Computed values

[DFT-PBEsol] tetragonal P42/nmc ZrO2 co-doped with Al on 3.12% of cation sites and H on 1.56% of anion sites, stress-free, one quasi-random Zr31AlO63H cell (remark: the same calculation in r2SCAN+rVV10 missed its lab check): energy difference from the polar Pca2_1 phase, E − E(Pca2_1) = 15.2 meV per formula unit
[r2SCAN+rVV10] tetragonal P42/nmc Hf0.5Zr0.5O2 co-doped with Y on 6.25% of cation sites and H on 3.12% of anion sites, stress-free, one quasi-random Hf15Zr15Y2O62H2 cell (remark: this method missed its lab check): energy difference from the polar Pca2_1 phase, E − E(Pca2_1) = 40.0 meV per formula unit
[DFT-PBEsol] tetragonal P42/nmc ZrO2 co-doped with Al on 6.25% of cation sites and Cl on 3.12% of anion sites, stress-free, one quasi-random Zr30Al2O62Cl2 cell (remark: the same calculation in r2SCAN+rVV10 missed its lab check): energy difference from the polar Pca2_1 phase, E − E(Pca2_1) = 4.3 meV per formula unit
[r2SCAN+rVV10] tetragonal P42/nmc ZrO2 co-doped with Sc on 6.25% of cation sites and Cl on 3.12% of anion sites, stress-free, one quasi-random Zr30Sc2O62Cl2 cell (remark: this method missed its lab check; the tetragonal cell is distorted, and is tetragonal only on average): energy difference from the polar Pca2_1 phase, E − E(Pca2_1) = 31.9 meV per formula unit
[DFT-PBEsol] tetragonal P42/nmc HfO2 co-doped with Al on 6.25% of cation sites and H on 3.12% of anion sites, stress-free, one quasi-random Hf30Al2O62H2 cell (remark: the same calculation in r2SCAN+rVV10 missed its lab check): energy difference from the polar Pca2_1 phase, E − E(Pca2_1) = 42.6 meV per formula unit
[HSE06 on r2SCAN+rVV10 geometries] tetragonal P42/nmc ZrO2 co-doped with La on 6.25% of cation sites and H on 3.12% of anion sites, stress-free, one quasi-random Zr30La2O62H2 cell (remark: the same calculation in r2SCAN+rVV10 missed its lab check): energy difference from the polar Pca2_1 phase, E − E(Pca2_1) = 27.3 meV per formula unit
[r2SCAN+rVV10] monoclinic (P21/c) Hf0.25Zr0.75O2 with Al on 6.25% of the cation sites and compensating vacancies on 1.56% of the O sites, stress-free, one quasi-random Zr23Hf7Al2O63 cell (remark: not checked against measurements): energy difference from the polar Pca2_1 phase, E − E(Pca2_1) = -30.7 meV per formula unit
[DFT (LDA)] Al,V co-doped antipolar orthorhombic Pbca HfO2 with 3.12% Al and 3.12% V on the cation sites, stress-free, one quasi-random Hf30AlVO64 cell (remark: not checked against measurements): energy difference from the polar Pca2_1 phase, E − E(Pca2_1) = -15.3 meV per formula unit
[r2SCAN+rVV10] ZrO2:La,Sc (P21/c monoclinic), La on 3.12% and Sc on 3.12% of cation sites, compensating vacancies on 1.56% of O sites, stress-free, one quasi-random Zr30LaScO63 cell (remark: not checked against measurements): energy difference from the polar Pca2_1 phase, E − E(Pca2_1) = -21.1 meV per formula unit
[DFT-PBEsol] monoclinic-phase HfO2 (P21/c) with 3.12% of anion sites occupied by N and 3.12% by F, stress-free, Hf32O60N2F2 cell (remark: not checked against measurements): energy difference from the polar Pca2_1 phase, E − E(Pca2_1) = -67.2 meV per formula unit
[DFT-PBEsol] monoclinic (P21/c) Hf0.75Zr0.25O2 with Mg on 6.25% of the cation sites and compensating vacancies on 3.12% of the O sites, stress-free, one quasi-random Hf23Zr7Mg2O62 cell (remark: not checked against measurements): energy difference from the polar Pca2_1 phase, E − E(Pca2_1) = -58.7 meV per formula unit
[HSE06 on r2SCAN+rVV10 geometries] monoclinic (P21/c) Hf0.5Zr0.5O2 with Sr on 6.25% of the cation sites and W on 6.25% of the cation sites, stress-free, one quasi-random Hf14Zr14Sr2W2O64 cell (remark: not checked against measurements): energy difference from the polar Pca2_1 phase, E − E(Pca2_1) = -44.2 meV per formula unit